Relaxed structures from a DFT study of the step Si2H6(g) → SiH3* + SiH3* (at the two atoms of one dimer (bare Si and bare C)) on otherwise H-covered Si(001)-2×1

They can include metastable forms, forms that only their symmetry keeps from distorting, and reference structures, such as a clean host or a free molecule. Many lattices were held, and may come from another functional. Learned potentials proposed many of the starting structures, and made any amorphous part.

A slab (1 C, 52 H and 113 Si atoms), relaxed in r2SCAN+rVV10 with the first 64 atoms held:
166
Lattice="15.3748 0 0 0 15.3748 0 0 0 22" pbc="T T F"
H 1.922 0.789 4.75
H 5.766 0.789 4.75
H 9.609 0.789 4.75
H 13.453 0.789 4.75
H 1.922 3.055 4.75
H 5.766 3.055 4.75
H 9.609 3.055 4.75
H 13.453 3.055 4.75
H 1.922 4.633 4.75
H 5.766 4.633 4.75
H 9.609 4.633 4.75
H 13.453 4.633 4.75
H 1.922 6.899 4.75
H 5.766 6.899 4.75
H 9.609 6.899 4.75
H 13.453 6.899 4.75
H 1.922 8.476 4.75
H 5.766 8.476 4.75
H 9.609 8.476 4.75
H 13.453 8.476 4.75
H 1.922 10.742 4.75
H 5.766 10.742 4.75
H 9.609 10.742 4.75
H 13.453 10.742 4.75
H 1.922 12.32 4.75
H 5.766 12.32 4.75
H 9.609 12.32 4.75
H 13.453 12.32 4.75
H 1.922 14.586 4.75
H 5.766 14.586 4.75
H 9.609 14.586 4.75
H 13.453 14.586 4.75
Si 1.922 1.922 5.718
Si 5.766 1.922 5.718
Si 9.609 1.922 5.718
Si 13.453 1.922 5.718
Si 1.922 5.766 5.718
Si 5.766 5.766 5.718
Si 9.609 5.766 5.718
Si 13.453 5.766 5.718
Si 1.922 9.609 5.718
Si 5.766 9.609 5.718
Si 9.609 9.609 5.718
Si 13.453 9.609 5.718
Si 1.922 13.453 5.718
Si 5.766 13.453 5.718
Si 9.609 13.453 5.718
Si 13.453 13.453 5.718
Si 0 1.922 7.077
Si 3.844 1.922 7.077
Si 7.687 1.922 7.077
Si 11.531 1.922 7.077
Si 0 5.766 7.077
Si 3.844 5.766 7.077
Si 7.687 5.766 7.077
Si 11.531 5.766 7.077
Si 0 9.609 7.077
Si 3.844 9.609 7.077
Si 7.687 9.609 7.077
Si 11.531 9.609 7.077
Si 0 13.453 7.077
Si 3.844 13.453 7.077
Si 7.687 13.453 7.077
Si 11.531 13.453 7.077
Si 3.879 0 8.436
Si 7.66 0 8.44
Si 11.565 0 8.436
Si 15.341 0 8.436
Si 3.88 3.847 8.441
Si 7.651 3.843 8.431
Si 11.576 3.842 8.428
Si 15.333 3.851 8.446
Si 3.871 7.687 8.433
Si 7.635 7.687 8.412
Si 11.568 7.687 8.423
Si 15.351 7.687 8.424
Si 3.879 11.528 8.441
Si 7.651 11.532 8.431
Si 11.576 11.533 8.428
Si 15.333 11.524 8.446
Si 1.923 0 9.708
Si 9.616 0 9.719
Si 1.92 3.848 9.711
Si 9.618 3.817 9.679
Si 1.921 7.687 9.711
Si 9.591 7.688 9.654
Si 1.92 11.527 9.711
Si 9.618 11.558 9.679
Si 5.77 0 9.881
Si 13.45 0 9.881
Si 5.774 3.852 9.89
Si 13.438 3.868 9.904
Si 5.761 7.687 9.868
Si 13.467 7.687 9.853
Si 5.774 11.522 9.889
Si 13.438 11.506 9.904
Si 9.597 5.755 10.941
Si 9.595 9.62 10.94
Si 1.923 1.923 11.022
Si 9.616 1.926 11.029
Si 1.917 5.768 11.029
Si 1.917 9.606 11.029
Si 9.616 13.449 11.029
Si 1.923 13.452 11.022
Si 5.772 1.925 11.284
Si 13.45 1.93 11.28
Si 5.783 5.788 11.289
Si 13.417 5.819 11.306
Si 5.782 9.586 11.289
Si 13.416 9.556 11.306
Si 5.772 13.45 11.284
Si 13.45 13.445 11.28
Si 0.11 1.924 12.514
Si 3.734 1.924 12.517
Si 7.806 1.932 12.525
Si 11.425 1.98 12.525
Si 0.098 5.779 12.524
Si 3.74 5.77 12.518
Si 7.853 5.791 12.489
Si 11.321 6.004 12.484
Si 11.32 9.371 12.482
Si 0.098 9.596 12.525
Si 3.74 9.605 12.518
Si 7.851 9.584 12.489
Si 7.806 13.443 12.524
Si 11.425 13.394 12.526
Si 0.11 13.45 12.515
Si 3.734 13.451 12.517
C 10.793 7.688 13.36
Si 8.815 7.687 13.575
Si 0.717 0 13.731
Si 3.124 0 13.732
Si 8.418 0 13.732
Si 10.827 0 13.729
Si 0.714 3.849 13.731
Si 3.124 3.847 13.732
Si 8.421 3.874 13.721
Si 10.824 3.981 13.711
Si 0.735 7.687 13.749
Si 3.136 7.687 13.74
Si 10.824 11.394 13.711
Si 0.713 11.525 13.731
Si 3.123 11.527 13.732
Si 8.42 11.501 13.721
H 13.071 7.76 14.895
H 0.183 0 15.125
H 3.657 0 15.127
H 7.891 -0.001 15.129
H 11.348 0 15.128
H 0.185 3.842 15.127
H 3.654 3.846 15.127
H 7.879 3.896 15.112
H 11.354 3.926 15.105
H 3.67 7.688 15.133
Si 11.593 7.699 15.061
H 11.355 11.447 15.105
H 0.184 11.532 15.127
H 3.654 11.528 15.127
H 7.878 11.481 15.112
H 0.229 7.686 15.152
H 6.567 7.64 15.644
H 11.256 6.474 15.828
Si 8.048 7.692 15.788
H 11.161 8.88 15.852
H 8.409 8.925 16.533
H 8.491 6.512 16.573

A slab (1 C, 52 H and 113 Si atoms), relaxed in rev-vdW-DF2 with the first 64 atoms held:
166
Lattice="15.3748 0 0 0 15.3748 0 0 0 22" pbc="T T F"
H 1.922 0.789 4.75
H 5.766 0.789 4.75
H 9.609 0.789 4.75
H 13.453 0.789 4.75
H 1.922 3.055 4.75
H 5.766 3.055 4.75
H 9.609 3.055 4.75
H 13.453 3.055 4.75
H 1.922 4.633 4.75
H 5.766 4.633 4.75
H 9.609 4.633 4.75
H 13.453 4.633 4.75
H 1.922 6.899 4.75
H 5.766 6.899 4.75
H 9.609 6.899 4.75
H 13.453 6.899 4.75
H 1.922 8.476 4.75
H 5.766 8.476 4.75
H 9.609 8.476 4.75
H 13.453 8.476 4.75
H 1.922 10.742 4.75
H 5.766 10.742 4.75
H 9.609 10.742 4.75
H 13.453 10.742 4.75
H 1.922 12.32 4.75
H 5.766 12.32 4.75
H 9.609 12.32 4.75
H 13.453 12.32 4.75
H 1.922 14.586 4.75
H 5.766 14.586 4.75
H 9.609 14.586 4.75
H 13.453 14.586 4.75
Si 1.922 1.922 5.718
Si 5.766 1.922 5.718
Si 9.609 1.922 5.718
Si 13.453 1.922 5.718
Si 1.922 5.766 5.718
Si 5.766 5.766 5.718
Si 9.609 5.766 5.718
Si 13.453 5.766 5.718
Si 1.922 9.609 5.718
Si 5.766 9.609 5.718
Si 9.609 9.609 5.718
Si 13.453 9.609 5.718
Si 1.922 13.453 5.718
Si 5.766 13.453 5.718
Si 9.609 13.453 5.718
Si 13.453 13.453 5.718
Si 0 1.922 7.077
Si 3.844 1.922 7.077
Si 7.687 1.922 7.077
Si 11.531 1.922 7.077
Si 0 5.766 7.077
Si 3.844 5.766 7.077
Si 7.687 5.766 7.077
Si 11.531 5.766 7.077
Si 0 9.609 7.077
Si 3.844 9.609 7.077
Si 7.687 9.609 7.077
Si 11.531 9.609 7.077
Si 0 13.453 7.077
Si 3.844 13.453 7.077
Si 7.687 13.453 7.077
Si 11.531 13.453 7.077
Si 3.88 0 8.446
Si 11.565 0 8.447
Si 15.34 0 8.446
Si 7.65 3.842 8.442
Si 11.577 3.842 8.438
Si 3.87 7.687 8.443
Si 7.634 7.687 8.423
Si 11.568 7.687 8.435
Si 15.351 7.687 8.435
Si 7.65 11.533 8.442
Si 11.577 11.533 8.438
Si 7.661 0 8.451
Si 3.88 3.847 8.451
Si 15.332 3.851 8.456
Si 3.88 11.528 8.451
Si 15.332 11.524 8.456
Si 1.923 0 9.727
Si 9.617 0 9.741
Si 1.92 3.848 9.731
Si 9.619 3.815 9.699
Si 1.92 7.687 9.732
Si 9.59 7.687 9.676
Si 1.92 11.527 9.731
Si 9.618 11.56 9.699
Si 5.771 0 9.899
Si 13.45 0 9.899
Si 5.774 3.852 9.908
Si 13.438 3.869 9.924
Si 5.76 7.687 9.885
Si 13.467 7.687 9.873
Si 5.774 11.522 9.908
Si 13.438 11.506 9.923
Si 9.596 5.753 10.97
Si 9.594 9.622 10.97
Si 1.923 1.923 11.051
Si 9.617 1.925 11.062
Si 1.917 5.768 11.061
Si 1.916 9.606 11.061
Si 9.617 13.45 11.062
Si 1.923 13.452 11.052
Si 5.773 1.925 11.311
Si 13.45 1.93 11.306
Si 5.782 5.788 11.314
Si 13.416 5.819 11.335
Si 5.781 9.586 11.314
Si 13.416 9.556 11.334
Si 5.773 13.45 11.311
Si 13.45 13.445 11.306
Si 7.848 5.79 12.526
Si 11.323 6.004 12.522
Si 11.321 9.372 12.52
Si 7.847 9.584 12.526
Si 0.107 1.924 12.552
Si 3.737 1.923 12.554
Si 7.803 1.932 12.565
Si 11.429 1.981 12.565
Si 0.096 5.779 12.565
Si 3.743 5.77 12.556
Si 0.095 9.596 12.565
Si 3.743 9.605 12.556
Si 7.803 13.443 12.565
Si 11.429 13.394 12.566
Si 0.107 13.45 12.552
Si 3.737 13.451 12.554
C 10.796 7.688 13.407
Si 8.812 7.687 13.619
Si 0.712 0 13.782
Si 3.129 0 13.783
Si 8.414 0 13.785
Si 10.833 0 13.782
Si 0.709 3.849 13.783
Si 3.129 3.847 13.783
Si 8.416 3.874 13.773
Si 10.829 3.982 13.761
Si 0.735 7.687 13.802
Si 3.145 7.687 13.792
Si 10.828 11.393 13.761
Si 0.709 11.526 13.783
Si 3.128 11.527 13.783
Si 8.415 11.501 13.773
H 13.094 7.761 14.938
Si 11.606 7.701 15.115
H 0.167 0 15.185
H 3.673 0 15.187
H 7.876 -0.001 15.191
H 11.366 0 15.19
H 0.169 3.841 15.188
H 3.671 3.846 15.188
H 7.864 3.898 15.174
H 11.37 3.925 15.165
H 0.219 7.686 15.214
H 3.693 7.688 15.193
H 11.37 11.448 15.164
H 0.169 11.533 15.188
H 3.671 11.529 15.188
H 7.863 11.479 15.173
H 6.537 7.64 15.68
Si 8.029 7.689 15.838
H 11.267 6.465 15.886
H 11.173 8.892 15.909
H 8.467 6.495 16.627
H 8.39 8.93 16.592

A slab (1 C, 52 H and 113 Si atoms), relaxed in PBEsol with the first 64 atoms held:
166
Lattice="15.3748 0 0 0 15.3748 0 0 0 22" pbc="T T F"
H 1.922 0.789 4.75
H 5.766 0.789 4.75
H 9.609 0.789 4.75
H 13.453 0.789 4.75
H 1.922 3.055 4.75
H 5.766 3.055 4.75
H 9.609 3.055 4.75
H 13.453 3.055 4.75
H 1.922 4.633 4.75
H 5.766 4.633 4.75
H 9.609 4.633 4.75
H 13.453 4.633 4.75
H 1.922 6.899 4.75
H 5.766 6.899 4.75
H 9.609 6.899 4.75
H 13.453 6.899 4.75
H 1.922 8.476 4.75
H 5.766 8.476 4.75
H 9.609 8.476 4.75
H 13.453 8.476 4.75
H 1.922 10.742 4.75
H 5.766 10.742 4.75
H 9.609 10.742 4.75
H 13.453 10.742 4.75
H 1.922 12.32 4.75
H 5.766 12.32 4.75
H 9.609 12.32 4.75
H 13.453 12.32 4.75
H 1.922 14.586 4.75
H 5.766 14.586 4.75
H 9.609 14.586 4.75
H 13.453 14.586 4.75
Si 1.922 1.922 5.718
Si 5.766 1.922 5.718
Si 9.609 1.922 5.718
Si 13.453 1.922 5.718
Si 1.922 5.766 5.718
Si 5.766 5.766 5.718
Si 9.609 5.766 5.718
Si 13.453 5.766 5.718
Si 1.922 9.609 5.718
Si 5.766 9.609 5.718
Si 9.609 9.609 5.718
Si 13.453 9.609 5.718
Si 1.922 13.453 5.718
Si 5.766 13.453 5.718
Si 9.609 13.453 5.718
Si 13.453 13.453 5.718
Si 0 1.922 7.077
Si 3.844 1.922 7.077
Si 7.687 1.922 7.077
Si 11.531 1.922 7.077
Si 0 5.766 7.077
Si 3.844 5.766 7.077
Si 7.687 5.766 7.077
Si 11.531 5.766 7.077
Si 0 9.609 7.077
Si 3.844 9.609 7.077
Si 7.687 9.609 7.077
Si 11.531 9.609 7.077
Si 0 13.453 7.077
Si 3.844 13.453 7.077
Si 7.687 13.453 7.077
Si 11.531 13.453 7.077
Si 3.881 0 8.436
Si 7.658 0 8.44
Si 11.567 0 8.436
Si 15.339 0 8.436
Si 3.882 3.847 8.441
Si 7.648 3.843 8.431
Si 11.58 3.842 8.427
Si 15.33 3.851 8.445
Si 3.872 7.687 8.432
Si 7.631 7.687 8.411
Si 11.57 7.687 8.423
Si 15.349 7.687 8.423
Si 3.882 11.528 8.441
Si 7.647 11.532 8.431
Si 11.58 11.533 8.427
Si 15.33 11.524 8.445
Si 1.923 0 9.706
Si 9.616 0 9.718
Si 1.92 3.847 9.709
Si 9.619 3.814 9.675
Si 1.92 7.687 9.708
Si 9.59 7.688 9.651
Si 1.92 11.527 9.709
Si 9.619 11.562 9.674
Si 5.77 0 9.882
Si 13.45 0 9.881
Si 5.773 3.853 9.892
Si 13.438 3.869 9.906
Si 5.759 7.687 9.868
Si 13.467 7.687 9.853
Si 5.773 11.522 9.891
Si 13.438 11.506 9.906
Si 9.595 5.753 10.937
Si 9.594 9.622 10.936
Si 1.922 1.923 11.022
Si 9.616 1.925 11.03
Si 1.916 5.768 11.028
Si 1.916 9.606 11.028
Si 9.616 13.45 11.03
Si 1.922 13.452 11.022
Si 5.772 1.925 11.283
Si 13.449 1.93 11.279
Si 5.783 5.789 11.288
Si 13.413 5.819 11.304
Si 5.782 9.585 11.288
Si 13.413 9.556 11.304
Si 5.772 13.45 11.283
Si 13.449 13.445 11.279
Si 0.108 1.924 12.511
Si 3.735 1.924 12.514
Si 7.805 1.932 12.523
Si 11.426 1.984 12.525
Si 0.095 5.778 12.518
Si 3.739 5.771 12.514
Si 7.852 5.792 12.487
Si 11.32 6.009 12.479
Si 11.32 9.367 12.478
Si 0.094 9.596 12.519
Si 3.739 9.604 12.514
Si 7.85 9.583 12.487
Si 7.805 13.442 12.523
Si 11.426 13.391 12.525
Si 0.108 13.45 12.511
Si 3.735 13.451 12.514
C 10.795 7.688 13.348
Si 8.827 7.687 13.564
Si 0.72 0 13.724
Si 3.12 0 13.726
Si 8.424 0 13.724
Si 10.825 0 13.719
Si 3.118 3.848 13.724
Si 0.716 3.85 13.722
Si 8.426 3.874 13.715
Si 10.822 3.988 13.702
Si 0.732 7.687 13.741
Si 3.128 7.687 13.733
Si 10.821 11.387 13.702
Si 0.716 11.524 13.722
Si 3.118 11.526 13.724
Si 8.426 11.501 13.714
H 13.074 7.756 14.912
H 0.187 -0.001 15.133
H 3.652 0 15.135
H 7.899 -0.001 15.136
H 11.343 0 15.134
H 0.189 3.843 15.133
H 3.646 3.847 15.134
H 7.889 3.899 15.122
H 11.348 3.935 15.113
H 3.669 7.688 15.14
Si 11.578 7.699 15.062
H 11.348 11.439 15.113
H 0.188 11.531 15.133
H 3.646 11.528 15.134
H 7.888 11.476 15.121
H 0.213 7.686 15.155
H 6.587 7.642 15.655
H 11.225 6.457 15.827
Si 8.083 7.694 15.788
H 11.134 8.896 15.85
H 8.448 8.94 16.539
H 8.531 6.502 16.579
